Simulation summary

r²SCAN+rVV10 predicts that Hf(OEt)4 adsorbed on TiN(111), with a full layer of O in the places of the next N, and H on one O in three (coverage 0.62 per nm², intact) (remark: an idealized termination; at best metastable, as a reacted form is lower in r2SCAN+rVV10) has a shortest bond from adsorbate Hf to surface O of 2.17 Å, a shortest hydrogen bond (O-H···O, from the surface's H to the acceptor) of 1.42 Å, a largest change in Hf-O bond length on adsorption of 0.096 Å and a largest change in C-O bond length on adsorption of 0.028 Å.